With PBEsol on rescaled r²SCAN geometries (VASP), we obtain for Mg substituting for Ga at the (110) antiphase boundary in gallium(III) antimonide (GaSb) in F-43m (q = -1) (remark: not checked against measurements) a segregation energy (on the site nearest the fault plane, negative if bound) of 0.393 eV and a segregation energy (on the lowest site near the fault, negative if bound) of -0.033 eV. Calculations on Br_Sc in ScSi(010) (Sc termination, depth 2.6 Å) (axes c < a < b, Br relaxes off the site) with BEEF-vdW on rescaled rev-vdW-DF2 geometries (remark: the same calculation in rev-vdW-DF2 missed its lab check on pure metals; run without spin, though it may be magnetic; reference state: run without spin, though it may be magnetic; reference state: metastable, as a structure with a displaced host atom lies lower) yield a segregation energy (from the like site 4.8 Å deep, negative if this site is favored) of 0.04 eV. Calculations on Si_Ir at the (111) intrinsic stacking fault in iridium (Ir) in Fm-3m with PBEsol on r²SCAN geometries (remark: not checked against measurements) yield a segregation energy (on the site nearest the fault plane, negative if bound) of -0.250 eV. With RPBE on rescaled r²SCAN geometries (VASP), we obtain for Mg substituting for Al at the (111) antiphase boundary in scandium trialuminide (Al3Sc) in Pm-3m (displacement vector 1/2[1-10]) (remark: not checked against measurements) a segregation energy (on the site nearest the fault plane, negative if bound) of 0.079 eV and a segregation energy (on the lowest site near the fault, negative if bound) of -0.238 eV. Calculations on Sc on Cu's site at the extrinsic stacking fault on (111) in Cu in Fm-3m with RPBE on r²SCAN geometries (remark: not checked against measurements) yield a segregation energy (on the site nearest the fault plane, negative if bound) of -0.041 eV. Calculations on Cu_Ta at the unstable stacking fault along the 1/2[1-11] slip path on (110) in tantalum metal (Ta) in Im-3m with PBEsol on r²SCAN geometries (remark: not checked against measurements) yield a segregation energy (on the site nearest the fault plane, negative if bound) of -0.093 eV. With r²SCAN+rVV10 on rescaled rev-vdW-DF2 geometries, we obtain for B_Ti in C49-TiSi2(021) (Si termination, site depth 1.3 Å) (axes a < c < b, B relaxes off the site) (remark: the same calculation in rev-vdW-DF2 missed its lab check on pure metals; the real surface would probably be partly covered by its own adatoms; a host atom moved far off its site; metastable, as a structure with a displaced host atom lies lower; reference state: a host atom moved far off its site) a segregation energy (from the like site 4.5 Å deep, negative if this site is favored) of -0.82 eV. Calculations on P_Al in NiAl(100) (Al termination, depth 2.9 Å) with rev-vdW-DF2 (remark: this method missed its lab check on pure metals; reference state: run without spin, though it may be magnetic) yield a segregation energy (from the like site 5.7 Å deep, negative if this site is favored) of 0.10 eV. With r2SCAN meta-GGA, we obtain for Y_W at the unstable stacking fault along the 1/2[1-11] slip path on (110) in wolfram (W) in Im-3m (remark: not checked against measurements) a segregation energy (on the site nearest the fault plane, negative if bound) of -0.881 eV and a change in the fault energy per 1% of sites (estimated for a dilute random solution) of -34.6 mJ/m². Calculations on Ir_Ru at the (111) intrinsic stacking fault in ruthenium metal (Ru) in Fm-3m with RPBE on rescaled r²SCAN geometries (VASP) (remark: not checked against measurements) yield a segregation energy (on the site nearest the fault plane, negative if bound) of 0.167 eV and a segregation energy (on the lowest site near the fault, negative if bound) of -0.002 eV. Calculations on Ti_Si at the (4,4) quadruple Shockley stacking fault (4SSF) on (0001) in carborundum (SiC) in P6_3mc (polytype 4H, Zhdanov numbers along the outward normal of the Si face, net charge 0) with HSE06 on r²SCAN geometries (VASP) (remark: not checked against measurements) yield a segregation energy (on the site nearest the fault plane, negative if bound, from the bulk's cubic site) of 0.088 eV and a segregation energy (on the lowest site near the fault, negative if bound, from the bulk's cubic site) of 0.008 eV. Calculations on Sn_Rh in Rh(110) (site depth 1.2 Å) with BEEF-vdW on rescaled rev-vdW-DF2 geometries (remark: the same calculation in rev-vdW-DF2 missed its lab check on pure metals; reference state: run without spin, though it may be magnetic) yield a segregation energy (from the like site 5.2 Å deep, negative if this site is favored) of -0.57 eV. With PBEsol on rescaled r²SCAN geometries (VASP), we obtain for S substituting for As at the (110) antiphase boundary in gallium(III) arsenide (GaAs) in F-43m (after a lateral shift from the ideal structure, charge state +1) (remark: not checked against measurements; the reference site may not be converged) a segregation energy (on the site nearest the fault plane, negative if bound) of 0.414 eV and a segregation energy (on the lowest site near the fault, negative if bound) of -0.075 eV. With rev-vdW-DF2, we obtain for Sb in place of one Si atom 3.0 Å below the Co/Si-terminated CoSi(100) surface (remark: this method missed its lab check on pure metals) a segregation energy (from the like site 4.4 Å deep, negative if this site is favored) of -0.17 eV. Calculations on Sc substituting for Ru at the (110) antiphase boundary in ruthenium monoaluminide (RuAl) in Pm-3m (fault vector 1/2[1-11], slid laterally off the ideal configuration) with r2SCAN meta-GGA (remark: not checked against measurements) yield a segregation energy (on the site nearest the fault plane, negative if bound) of 0.104 eV and a segregation energy (on the lowest site near the fault, negative if bound) of -0.021 eV. With r2SCAN meta-GGA, we obtain for Y_Al at the (11-20) prismatic stacking fault in aluminium nitride (AlN) in P6_3mc (fault vector 1/2[1-101], defect charge q = 0) (remark: not checked against measurements) a segregation energy (on the site nearest the fault plane, negative if bound) of -0.539 eV.